Simulation summary

HF adsorbed on α-cristobalite SiO2(101) with 4.9 OCH3 per nm², coverage 0.61 per nm², intact; rev-vdW-DF2//r2SCAN+rVV10 (remark: not checked against measurements); adsorption energy (negative if bound) -0.48 eV
ClF3 on pristine rutile-type SnO2(110), adsorbed without dissociation, 0.78/nm²; RPBE-D3//r2SCAN+rVV10 (remark: not checked against measurements; depends on the slab's thickness; at best metastable, as a reacted form is lower in r2SCAN+rVV10); adsorption energy (negative if bound) -0.61 eV
C6H6 adsorbed on the Cu(111) surface; r2SCAN+rVV10//rev-vdW-DF2 (remark: the same calculation in rev-vdW-DF2 missed its lab check); adsorption energy E_ads (negative = bound) -0.81 eV; ΔE_form (ref. CH4(g) and H2(g)) 6.46 eV
AlCl adsorbed on the Mo(321) surface; rev-vdW-DF2 (remark: this method missed its lab check); adsorption energy E_ads (negative = bound) -3.62 eV; reaction energy of formation from solid aluminum, gaseous HCl and gaseous H2 -3.23 eV
GeH4 adsorbed on a free monolayer of MoS2, with one top S in 16 missing, coverage 0.72 per nm², intact; HSE06-D3//r2SCAN+rVV10 (remark: not checked against measurements); adsorption energy (negative if bound) -0.37 eV
Ru(acac)3 adsorbed on Ru(0001) precovered with 3.8 NH per nm², 1.59 nm² cell, acac: acetylacetonate; RPBE//rev-vdW-DF2 (remark: the same calculation in rev-vdW-DF2 missed its lab check on clean surfaces); adsorption energy E_ads (negative = bound) 2.20 eV; weakening of adsorption relative to the clean surface (positive if weaker) 1.15 eV
benzene adsorbed on hydroxylated α-Al2O3(0001), with 15.3 bridging OH per nm², adsorbed without dissociation, 0.73/nm²; HSE06-D3//r2SCAN+rVV10 (remark: not checked against measurements); adsorption energy (negative if bound) -0.56 eV
CH3OH adsorbed on Al-terminated θ-CuAl2(001); rev-vdW-DF2 (remark: this method missed its lab check); adsorption energy E_ads (negative = bound) -0.80 eV; formation energy relative to CH4(g), H2O(g) and H2(g) 0.37 eV
aniline adsorbed on Si(100)-(2×1), with one Cl on each dimer atom, adsorbed without dissociation, 0.85/nm²; ωB97M-V//r2SCAN+rVV10 (remark: not checked against measurements); adsorption energy (negative if bound) -0.41 eV
Si2H6 on fluorinated monoclinic HfO2(001) with F_br at 7.6 nm⁻², adsorbed without dissociation, 0.95/nm²; HSE06-D3//r2SCAN+rVV10 (remark: not checked against measurements; one of several forms of this termination; the surface is metastable, as it has a lower form); adsorption energy (negative if bound) -0.72 eV
CH3OH adsorbed on Ir(111) precovered with 11.6 F per nm², 1.03 nm² cell; optB88-vdW//rev-vdW-DF2 (remark: the same calculation in rev-vdW-DF2 missed its lab check on clean surfaces); adsorption energy E_ads (negative = bound) -2.01 eV; weakening of adsorption relative to the clean surface (positive if weaker) -1.28 eV
EtOH adsorbed on β-Si3N4(0001) with 6.0 F and 6.0 NH per nm², adsorbed without dissociation, 0.67/nm²; RPA@PBEsol//r2SCAN+rVV10 (remark: not checked against measurements); adsorption energy (negative if bound) -0.44 eV
EtOH adsorbed on bare cubic TaN(100), distorted, adsorbed without dissociation, 0.65/nm²; r2SCAN+rVV10 (remark: this method missed its lab check; the thin slab distorts; the surface is metastable, as it has a lower form); adsorption energy (negative if bound) -1.28 eV
Al(pentane-2,4-dionato)Cl2 adsorbate on RhAl(110) with mixed Al/Rh termination, acac: acetylacetonate; r2SCAN+rVV10//rev-vdW-DF2 (remark: the same calculation in rev-vdW-DF2 missed its lab check); adsorption energy E_ads (negative = bound) -1.96 eV; reaction energy of formation from solid aluminum and the gases CH4, H2O, HCl and H2 -0.40 eV
SiMe3(NMe2) adsorbed on hydroxylated monoclinic ZrO2(-111), with 4.5 bridging OH per nm², adsorbed without dissociation, 0.75/nm²; r2SCAN+rVV10 (remark: not checked against measurements; a bond of the surface opens); adsorption energy (negative if bound) -0.97 eV
imidazole adsorbed on TiN(111), with a full layer of NH in the places of the next N, adsorbed without dissociation, 1.08/nm²; rev-vdW-DF2 (remark: not checked against measurements; an idealized termination); adsorption energy (negative if bound) -0.37 eV